{"compound": "Cu16Zn7FeSn8S32", "space_group": "I-4, tetragonal", "method": "DFT (r2SCAN)", "remark": "the magnetic order is undecided", "magnetic moment per atom [μB per atom]": 0.06}